| crystal | case | method | remark | harmonic wavenumber [cm-1] |
|---|---|---|---|---|
| hydroxylated α-cristobalite SiO2(101) (single silanols, 4.9 OH/nm²) | band of the bend of OH bonded to Si (mixed with the Si-O stretch of OH bonded to Si; motion of the slab's own bonds; the lower in wavenumber of 2 such; one mode per cell) at the reacting site after the step Y-O-H* + HfCl4 → Y-O-HfCl3* + HCl (earlier: YCp3 binds at O-H and loses Cp as CpH, then H2O replaces the grafted group's Cp with OH, releasing CpH (twice)), A_cell = 1.6 nm² | rev-vdW-DF2 | such values missed their lab check in r2SCAN+rVV10; one OH had gained or lost an atom beforehand, which the equation doesn't show; the product may have lower forms; less sure, as it couples to atoms that were held | 844 |